WS3 (Pbcn) by r²SCAN+D3(BJ) → calculated energy band gap 1.1 eV